Calculated properties

Calculations on the Al adatom on Al-terminated CsCl-type RuAl(100) (ideal cut, lowest-energy termination) with r2SCAN (remark: not checked against measurements; uses lower magnetic states in which it wasn't relaxed) yield an effective formation energy (stoichiometric bulk reference, 300 °C) of 2.19 eV.

Calculations on the nickel adatom on the Si termination of MnP-type NiSi(011) (ideal bulk truncation, energetically most favorable termination) with r2SCAN (remark: not checked against measurements; uses lower magnetic states in which it wasn't relaxed) yield an effective formation energy (stoichiometric bulk reference, 300 °C) of 1.13 eV.

Calculations on the Zr adatom on Al-terminated L12 Al3Zr(110) (ideal bulk truncation, energetically most favorable termination) with r2SCAN (remark: not checked against measurements; uses lower magnetic states in which it wasn't relaxed) yield an effective formation energy (stoichiometric bulk reference, 300 °C) of 1.03 eV.

With RPBE, we obtain for an adatom of calcium on the Ca-terminated (001) facet of the I4/mmm phase of Al₄Ca (ideal bulk truncation, energetically most favorable termination) (remark: not checked against measurements; uses lower magnetic states in which it wasn't relaxed; this ideal face wouldn't be stable in equilibrium) an effective formation energy (stoichiometric bulk reference, 300 °C) of 2.50 eV.

With RPBE, we obtain for the Al vacancy on Al-terminated Os2Al3-type Ru2Al3(001) (ideal cut, lowest-energy termination) (remark: not checked against measurements; uses lower magnetic states in which it wasn't relaxed) an effective formation energy (stoichiometric bulk reference, 300 °C) of 1.54 eV.

Calculations on the Li adatom on Li-terminated L12 Al3Li(100) (surface reconstructed within the as-cleaved cell, lowest-energy structure found) with RPBE (remark: not checked against measurements; this form of the face wouldn't be stable in equilibrium) yield an effective formation energy (stoichiometric bulk reference, 300 °C) of 0.25 eV.

With r2SCAN, we obtain for the Al adatom on Al-terminated L12 Al3Sc(110) (ideal bulk truncation, energetically most favorable termination) (remark: not checked against measurements) an effective formation energy (stoichiometric bulk reference, 300 °C) of 0.21 eV.

With PBEsol, we obtain for the Si monovacancy on the Si termination of MnP-type IrSi(011) (ideal bulk truncation, energetically most favorable termination) (remark: not checked against measurements; the perfect crystal would probably distort at 0 K; the crystal distorts easily, so it may depend on the cell; may not be converged with the cell's size) an effective formation energy (stoichiometric bulk reference, 300 °C) of 1.23 eV.

With RPBE, we obtain for a Ta vacancy (VTa) in Ta₂Si (ditantalum silicide) (I4/mcm) (remark: the same calculation in r2SCAN missed its lab check on diffusion in compounds) an effective defect formation energy in the stoichiometric compound at 300 °C of 2.48 eV.

Calculations on the Si adatom on Si-terminated CrB-type ZrSi(010) (ideal cut, lowest-energy termination) with RPBE (remark: not checked against measurements) yield an effective formation energy (stoichiometric bulk reference, 300 °C) of 0.46 eV.

With PBEsol, we obtain for interstitial Al in Al3Ti (I4/mmm) (D022 structure) (remark: not checked against measurements) an effective defect formation energy in the stoichiometric compound at 300 °C of 2.33 eV.

Calculations on the Cu adatom on Al/Cu-terminated D513 Cu2Al3(10-10) (ideal bulk truncation, energetically most favorable termination) with RPBE (remark: not checked against measurements; its lowest form is Cu on Al's site plus Al adatom; a lower form of the defect may exist; this ideal face wouldn't be stable in equilibrium) yield an effective formation energy (stoichiometric bulk reference, 300 °C) of 0.40 eV.

Calculations on the Ta vacancy on Si/Ta-terminated C40 TaSi2(11-20) (ideal cut, lowest-energy termination) with r2SCAN (remark: not checked against measurements; a lower form of the defect may exist; this ideal face wouldn't be stable in equilibrium) yield an effective formation energy (stoichiometric bulk reference, 300 °C) of 0.08 eV.

With PBEsol, we obtain for the Sc vacancy on Al/Sc-terminated C15 Al2Sc(110) (ideal bulk truncation, energetically most favorable termination) (remark: not checked against measurements; this ideal face wouldn't be stable in equilibrium) an effective formation energy (stoichiometric bulk reference, 300 °C) of 0.55 eV.

With r2SCAN, we obtain for the Ta adatom on Al-terminated D022 Al3Ta(101) (ideal cut, lowest-energy termination) (remark: not checked against measurements; its lowest form is Ta on Al's site plus Al adatom; this ideal face wouldn't be stable in equilibrium) an effective formation energy (stoichiometric bulk reference, 300 °C) of 0.18 eV.

Calculations on a Si vacancy (VSi) in RhSi (rhodium monosilicide) (Pnma) with RPBE (remark: the same calculation in r2SCAN missed its lab check on diffusion in compounds) yield an effective defect formation energy in the stoichiometric compound at 300 °C of 1.96 eV.

With RPBE, we obtain for the Si vacancy on the Si/V-terminated (112̄0) surface of C40 VSi₂ (ideal bulk truncation, energetically most favorable termination) (remark: not checked against measurements; its lowest form is V vacancy plus V on Si's site; uses lower magnetic states in which it wasn't relaxed; this ideal face wouldn't be stable in equilibrium) an effective formation energy (stoichiometric bulk reference, 300 °C) of 1.19 eV.

Calculations on Al–vacancy pair on the Ni sublattice in Al₃Ni₂ (P3̄m1) with RPBE (remark: the same calculation in r2SCAN missed its lab check on diffusion in compounds) yield an effective defect formation energy in the stoichiometric compound at 300 °C of 1.04 eV.

Calculations on an adatom of palladium on the Pd-terminated (101̄1) facet of Pd₂Si in the Fe₂P structure (ideal bulk truncation, energetically most favorable termination) with RPBE (remark: not checked against measurements; the crystal distorts easily, so it may depend on the cell) yield an effective formation energy (stoichiometric bulk reference, 300 °C) of 0.08 eV.

With RPBE, we obtain for the Si self-interstitial (Siᵢ) in TiSi₂ (titanium disilicide) (Cmcm) (remark: not checked against measurements) an effective defect formation energy in the stoichiometric compound at 300 °C of 4.03 eV.

With RPBE, we obtain for the Al monovacancy on the Al termination of CsCl-type NiAl(210) (ideal bulk truncation, energetically most favorable termination) (remark: not checked against measurements) an effective formation energy (stoichiometric bulk reference, 300 °C) of 0.31 eV.

With r2SCAN, we obtain for the Al adatom on Al/Lu-terminated C15 Al2Lu(110) (ideal bulk truncation, energetically most favorable termination) (remark: not checked against measurements; uses lower magnetic states in which it wasn't relaxed; a lower electronic state may exist; this ideal face wouldn't be stable in equilibrium) an effective formation energy (stoichiometric bulk reference, 300 °C) of -0.12 eV.

Calculations on Si vacancy in HfSi (Pnma) with RPBE (remark: the same calculation in r2SCAN missed its lab check on diffusion in compounds) yield an effective defect formation energy in the stoichiometric compound at 300 °C of 2.00 eV.

Calculations on the Ni adatom on Si-terminated fluorite NiSi2(111) (ideal cut, lowest-energy termination) with PBEsol (remark: not checked against measurements; which defect holds an off-stoichiometry is unsure; this ideal face wouldn't be stable in equilibrium) yield an effective formation energy (stoichiometric bulk reference, 300 °C) of 1.12 eV.